Sn at the Σ9 (114)[1-10] symmetric tilt grain boundary in bcc Mo, substituting for Mo 2.9 Å from the boundary plane, one solute atom per 0.84 nm²
functional: r2SCAN
remark: this method missed its lab check
ΔE_seg (bulk Mo substitutional reference, negative = exothermic segregation): -0.28 eV

the Al adatom on Al/Sc-terminated L12 Al3Sc(100), ideal cut, lowest-energy termination
functional: PBEsol + transition-state theory with r2SCAN vibrations
remark: the same calculation in r2SCAN missed its lab check on pure metals' adatoms
common logarithm of the diffusion coefficient of the individual defect in cm²/s at 300 °C: -3.7
common logarithm of the surface mass-transport product δD (cm³/s) in stoichiometric material at 100 °C: -28.9
common logarithm of the surface mass-transport product δD (cm³/s) in stoichiometric material at 300 °C: -21.8
common logarithm of the surface mass-transport product δD (cm³/s) in stoichiometric material at 400 °C: -19.8

Al2O3(0001) (α phase, clean surface), surface Al atom (bonded to 3 O, and to C of the adsorbate; 0.4 Å above the adsorbate-free surface's top heavy atom) beside intact adsorbed GaMe3, adsorbed at an areal density of 0.73/nm²
functional: r2SCAN+rVV10
remark: at best metastable, as a reacted form is lower
smallest bonded Al–O distance: 1.71 Å
length of the longest aluminum–oxygen bond: 1.78 Å
interatomic distance of the Al-C bond (substrate to adsorbate): 2.10 Å

reactant complex (RC) for the ligand-exchange reaction MoOF4 + AlH3 → MoH(O)F3 + AlH2F in the gas phase, spin multiplicity 1
functional: ωB97M-V//ωB97X-D3(BJ)
remark: not checked against measurements
H(298 K) − ΣH(free reactants, 298 K): -51.3 kJ mol⁻¹

non-crystalline SiO2 with 4.1 surface OH groups per square nanometer, reaction O-[C4H12NSi]* + TiCl4 → O-TiCl3* + [C4H12NSi]Cl at a full inhibitor layer of bis(dimethylamino)dimethylsilane (bound by SiMe2(NMe2)2 + H* → SiC4H12N* + C2H7N; 2.1 per nm²), less one molecule per cell,, simulation cell cross-section 1.45 nm²
functional: r2SCAN+rVV10
remark: one patch of a glass that a learned potential made; the reference layer relaxed to a lower form; the slab has a lower form
q_Bader of the reacting O atom at the transition state: -1.54 e
q_Bader of the reacting Si atom at the transition state: 2.91 e
q_Bader of the reacting Ti atom at the transition state: 2.12 e
q_Bader of the reacting Cl atom at the transition state: -0.64 e

Ta5N6 in P63/mcm, r2SCAN structure
functional: HSE06 + Boltzmann transport with a constant mean free path
remark: the same calculation in r2SCAN missed its lab check
apparent carrier concentration from the magnitude of the mean Hall coefficient at 295 K: 1.74 ×10²² cm⁻³
Hall mobility at 295 K normalized to a 1 nm mean free path: 1.98 cm² V⁻¹ s⁻¹

aqueous ligand substitution [Ge(OH)4] + C2H5NO2 → [Ge(C2H4NO2)(OH)3] + H2O, ligand, in any protonation state: acetohydroxamate
functional: PBE0-D3(BJ)/SMD//B3LYP-D4 with 12 explicit outer waters
remark: not checked against measurements, and ωB97M-V/SMD's mean absolute error on binding constants is 1.8 log units
common logarithm of the reaction equilibrium constant at 25 °C: 0.7

unsupported (-111) nanosheet comprising 5 cationic layers of m-HfO2 (P21/c), substitutional NH on O sites, 4 per side per 44 Å² cell
functional: r2SCAN+rVV10
remark: not checked against measurements
mean cation–O bond length for 3-coordinate O at the surface: 2.11 Å
avg. Bader charge of surface O (CN = 3): -1.32 e
mean cation–O bond length for 4-coordinate O at the surface: 2.19 Å
avg. Bader charge of surface O (CN = 4): -1.36 e

C in Fd-3m, Cl on C's site
functional: r2SCAN with HSE06 band edges
zero-phonon line for electron capture in charge state +1: 2.67 eV
reorganisation energy λ for electron capture by a centre of charge +1: 0.60 eV
average phonon energy ⟨ħω⟩ for electron trapping at a defect of charge +1: 80 meV
Huang–Rhys factor (lower bound) for electron capture in the +1 charge state: 7.5
classical barrier for electron capture by multiphonon emission at a center of charge +1: 1.78 eV
PL FWHM (300 K, electron capture, initial charge +1): 0.54 eV

amorphous In-Ga oxide (In:Ga = 1:5), O atom (bonded to 3 Ga at 1.85 to 1.95 Å), defect-free, quenched sample 2
functional: r2SCAN with semicore states
remark: such values missed their lab check; a learned potential made the glass
¹⁷O quadrupolar coupling constant C_Q: 5.70 MHz

dysprosium oxide in Ia-3, B_O
functional: r2SCAN with HSE06 band edges
remark: a charge may not be stable; a further charge may be stable
lowest stable charge state: -3 e

(2×2)-O/Ru(0001) (1/4 ML O, hcp) with an additional 7.9 Cl nm⁻² adsorbed, 1.01 nm^2 surface supercell
functional: r2SCAN+rVV10
mean net atomic charge (Bader) before modification, surface Ru that gains 1 added Cl neighbors: 0.18 e
final-state mean Bader charge of surface ruthenium bonded to 1 added Cl: 0.38 e
average bond length d_avg of unbroken back bonds to O and Ru (pre-modification, surface Ru that bonds to 1 added Cl): 2.615 Å
average length of intact back bonds to O and Ru after modification, for surface Ru bonded to 1 added Cl: 2.610 Å

near-interface oxygen vacancy in the Al2O3/As-terminated In0.5Ga0.5As(001) stack, 5.2 Å into the amorphous Al2O3 from interface 1, the upper As-terminated (001) face of In0.5Ga0.5As against Al2O3, total charge +1, reaction: H in the O vacancy → the vacancy + H on a nearby anion
functional: r2SCAN
remark: one path at one site in one model; the products have a lower arrangement; only H's modes are counted; not checked against measurements
ZPE correction to Ea,fwd with ordinary hydrogen (protium): -0.069 eV
change in forward barrier height due to zero-point energy, deuterated: -0.049 eV
ΔE_ZPE,rev (H): -0.149 eV
ZPVE correction to the reverse reaction barrier with D: -0.106 eV
ΔZPE of reaction for H: 0.080 eV
zero-point vibrational energy (ZPVE) correction to the energy of reaction, deuterium case: 0.057 eV

clean C54-TiSi2(001) surface, reaction [C4H9O3P]H* + Hf(NMe2)4 → [C4H9O3P]Hf(NMe2)3* + HNMe2 (Hf(NMe2)4 = tetrakis(dimethylamido)hafnium) at a full inhibitor layer of butylphosphonic acid (bound by BuPO3H2 → PC4H10O3* + H*; 3.8 per nm²), less one molecule per cell,, simulation cell cross-section 1.57 nm²
functional: optB88-vdW//r2SCAN+rVV10
remark: not checked against measurements; from a constrained structure, not a true saddle; the slab has a lower form; the true top may be higher
transition-state energy referenced to the reactants at infinite separation: -0.83 eV
ΔE‡ (from the adsorbed state): 0.43 eV

ligand-exchange intermediate for RhCl(PF3)2(g) + BH3(g) → RhH(PF3)2(g) + BH2Cl(g), in the singlet state, with the new bonds and those yet to be cleaved
functional: ωB97M-V//ωB97X-D3(BJ)
remark: not checked against measurements
H(298 K) − ΣH(free reactants, 298 K): -171.1 kJ mol⁻¹

Ge-alloyed polar Pca2₁ Hf0.5Zr0.5O2 with Ge on 6.25% of cation sites, (001) film, εxx = εyy = -3%, single SQS cell (Hf15Zr15Ge2O64), lowest unconstrained switching pathway found, 32 f.u. switched
functional: r2SCAN
remark: not checked against measurements
polarisation switching barrier: 21.0 meV per formula unit

amorphous In-Ga-Zn oxide (In:Ga:Zn = 5:1:6), O atom (neighbours Zn at 1.98 Å (which has 4 O), Zn at 2.00 Å (4 O), In at 2.14 Å (4 O), In at 2.23 Å (6 O); 3.18 Å from the defect) at an O vacancy (charge +1; the missing O was bonded to 2 In and 2 Zn; nearest metals In at 1.7 Å, In at 2.1 Å, Zn at 2.4 Å, Zn at 2.7 Å and Zn at 2.9 Å)
functional: HSE06 on r2SCAN geometries
remark: a learned potential made the glass; it may ionize in a larger cell; this form is never the stable one in HSE06
s-orbital spin population in the atom's PAW sphere: 0.006 electrons
l = 1 projected spin population in the atom's PAW augmentation sphere: 0.062 electrons

gaseous Sb(vinyl)Cl, name: chloro(vinyl)antimony
functional: ωB97M-V//ωB97X-D3(BJ)
remark: not checked against measurements
ionization energy (adiabatic): 7.79 eV

reaction of adsorbed CoCl2 with adsorbed Al to form adsorbed AlCl and adsorbed CoCl on Al/Co-terminated CoAl(110)
functional: RPBE//rev-vdW-DF2
remark: this method puts whole depositions too far uphill; the program warned about an electronic state
surface reaction energy ΔE, each adsorbate in its own cell: -1.73 eV

CHCN(ads) → CH(ads) + CN(ads) on NiSi2(111) with Si termination
functional: harmonic transition-state theory on r2SCAN+rVV10//rev-vdW-DF2
remark: the same calculation in rev-vdW-DF2 missed its lab check on barriers
log10 of the rate constant of the forward reaction in s⁻¹ at 200 °C: -7.7
log10 of the rate constant of the forward reaction in s⁻¹ at 300 °C: -4.1
log10 of the rate constant of the forward reaction in s⁻¹ at 400 °C: -1.6
log10 of the reverse rate coefficient in s⁻¹ per surface site at 300 °C, for unit coverages of the reacting species: 3.6

zinc blende GaN with Ge on 6.25% of the cation sites and compensating vacancies on 2.08% of the cation sites, stress-free, one quasi-random Ga44Ge3N48 cell
functional: r2SCAN+rVV10
remark: not checked against measurements
unit-cell parameter a: 4.485 Å

isolated neutral Mo–Sn atom pair, most stable electronic state found, plus sign indicates excess positive charge on the Sn side
functional: scalar-relativistic r2SCAN
electric dipole moment μ(r = 0.35 Å): -1.13 D
electric dipole moment μ(r = 0.4 Å): -2.63 D
electric dipole moment μ(r = 0.45 Å): -3.41 D
electric dipole moment μ(r = 0.5 Å): -3.78 D
electric dipole moment μ(r = 0.6 Å): -5.23 D
electric dipole moment μ(r = 0.7 Å): -4.95 D

reaction Ti(CH3)Cl3(g) + Al(CH3)3(g) → TiAl(s) + 1/2 C2H6(g) + 3 CH3Cl(g)
functional: CCSD(T) with measured sublimation enthalpies and rev-vdW-DF2's formation energy of the solid
298 K reaction enthalpy: 3.02 eV

SiH3N(CH3)2* → N(CH3)2* + SiH3* on the Si-terminated (10-11) surface of hexagonal MoSi2
functional: harmonic transition-state theory on RPBE//rev-vdW-DF2
log10 of the reverse rate coefficient in s⁻¹ per surface site at 300 °C, for unit coverages of the reacting species: 1.2
log10 of the reactive sticking probability at 300 °C: -13.1

amorphous gallium zinc oxide with an atomic Ga:Zn ratio of 2:1, H atom (neighbours Zn at 1.75 Å (which has 3 O), Ga at 1.88 Å (4 O); nearest O at 2.55 and 2.59 Å; H at 1.77 Å) with the most spin in its sphere at an O vacancy holding two H (charge +1; as two H on metals; the missing O was bonded to 2 Ga and 1 Zn; nearest metals Zn at 1.8 Å, Ga at 1.9 Å, Ga at 2.2 Å, Ga at 3.0 Å and Ga at 3.3 Å)
functional: HSE06 on r2SCAN geometries
remark: a learned potential made the glass; the structure isn't a minimum in HSE06; this form is never the stable one in HSE06
s-orbital spin population in the atom's PAW sphere: 0.195 electrons

gaseous GeH(OH)2, name: hydridodihydroxogermanium
functional: B2GP-PLYP-D3(BJ)//ωB97X-D3(BJ)
remark: not checked against measurements
vertical IE: 8.56 eV
ionization energy (adiabatic): 7.41 eV
E(neutral) − E(anion) with both at the neutral equilibrium geometry: 1.06 eV
adiabatic electron affinity: 1.87 eV
negative-ion vertical detachment energy: 2.56 eV

amorphous phase of In-Ga-Zn-O with 3:1:1 cation stoichiometry, In atom (bonded to 4 O and 1 H; to 5 O without the defect; 1.93 Å from the defect) at an O vacancy holding two H (charge +2; as one H on metal and a hydroxyl; the missing O was bonded to 1 In and 3 Zn; nearest metals In at 2.0 Å, Zn at 2.1 Å, Zn at 2.3 Å, Zn at 2.8 Å and Zn at 3.1 Å)
functional: LAK on r2SCAN geometries
remark: such values missed their lab check, which had only other elements; a learned potential made the glass
¹¹⁵In NMR quadrupolar coupling parameter C_Q: 80 MHz

biaxially strained (−1.5%) clean Ge(001)-(2×1), reaction GeH4(g) → GeH3* + H* (dissociative adsorption) at the two atoms of one dimer (bare Ge and bare Ge), periodic surface cell, 2.48 nm²
functional: transition-state theory on rev-vdW-DF2//r2SCAN+rVV10
remark: r2SCAN+rVV10 missed its lab check on barriers
log10(rate/s⁻¹) per free site from the gas at 1 Torr, 300 °C: -0.9
log10(rate/s⁻¹) per free site from the gas at 1 Torr, 400 °C: -0.3
log10(rate/s⁻¹) per free site from the gas at 1 Torr, 500 °C: 0.2
log10[k(300 °C)/s⁻¹], starting from the adsorbed state: 6.4
log10[k(400 °C)/s⁻¹], starting from the adsorbed state: 7.3
log10[k(500 °C)/s⁻¹], starting from the adsorbed state: 7.9

low-density non-crystalline InGaZnO4 (mass density 4.75 g/cm³), In atom (bonded to 5 O; 3.20 Å from the defect) at interstitial H (charge +1; as a hydroxyl; nearest metals Ga at 2.4 Å, Ga at 2.6 Å, Zn at 2.7 Å, Zn at 2.9 Å and In at 3.2 Å)
functional: r2SCAN
remark: not checked against measurements; a learned potential made the glass; without the cell's charged background, about 0.2 eV higher per unit of positive charge; with the core hole its sign may differ
In 1s binding energy shift without final-state effects, relative to the In average in the defect-free film: 0.01 eV
initial-state In 1s core-level shift (CLS) from the same atom's binding energy in the pristine structure: 0.17 eV

silicon in Fd-3m, nickel interstitial at the extrinsic Frank partial, Burgers vector 1/3⟨111⟩, line along ⟨110⟩, fault plane (111), core structure: 5/7 ring, with every atom fourfold, one defect per 15.4 Å of line
functional: r2SCAN
remark: this method missed its lab check
binding energy to the dislocation (positive = attractive) at a Fermi level 0.16 eV above the VBM: 0.79 eV
binding energy to the dislocation (positive = attractive) at a Fermi level 0.42 eV above the VBM: 0.79 eV

polar o-HfO2 co-doped on the cation sublattice with La (6.25%) and Ta (6.25%), cell and ions relaxed to zero stress, single Hf28La2Ta2O64 SQS cell
functional: LDA
⟨ε^S⟩, static relative permittivity: 22.8
ε11^S (static, a = long axis): 20.4
strain-clamped static dielectric constant εbb: 25.4
ε33^S (static, polar axis c): 22.6

antipolar o-Hf0.5Zr0.5O2 (Pbca) with 6.25% Y cation substitution compensated by 1.56% vacancies on the O sublattice, epitaxially strained to the (001) plane of the polar phase at +2% biaxial strain, in its own lowest-energy orientation, single Hf15Zr15Y2O63 SQS
functional: HSE06 on r2SCAN+rVV10 geometries
remark: not checked against measurements
calculated band-gap energy (counting any defect levels): 5.09 eV